Computed values

crystal	symmetry	functional	magnetic moment [μB per atom]
TaCCl	Pmmn	r2SCAN+D4	0.00
Pb3Sn(CO3)4	R3m	r²SCAN	0.00
LaIrSi₂	Cmcm	r²SCAN	0.00
Lu2SnC	P63/mmc	GGA-PBEsol	0.00
NaLiTiSe₃	Cm	r²SCAN	0.00
La2TeI2	R-3m	vdW-DF3-opt2	0.00
NiPdSi2	Pmc21	r²SCAN	0.00
ZrOs2	I4/mmm	r²SCAN	0.00
K2TaNbO6	R3m	GGA-PBEsol	0.00
La₂Ru₂I	P6₃/mmc	GGA-PBEsol	0.00
CaSO4	I41/amd	r²SCAN	0.00
ScMo₂AlC₂ MAX phase	-	r²SCAN	0.00
RbSi₂P₃	P4̄m2	GGA-PBEsol	0.00
NiPtCuGa	P4/nmm	GGA-PBEsol	0.00
thallium monoselenide	Fm3̄m	GGA-PBEsol	0.00
SrPbBr₂F₂	P4mm	r²SCAN	0.00
potassium dihydrogen arsenate	Fdd2	r²SCAN	0.00
YRu₂B₂C	I4/mmm	GGA-PBE	0.00
K₂Mg(TeO₃)₂	R3̄m	r2SCANh	0.00
Ac₂Rh₃Zn	R3̄m	r²SCAN	0.00
Ba3ZrO5	C2/c	r²SCAN	0.00
rock-salt ThN	Fm-3m	r2SCAN+rVV10	0.00
ScNb2B6	P6/mmm	GGA-PBEsol	0.00
ordered Cs₀.₅Rb₀.₅LiO	Immm	r²SCAN	0.00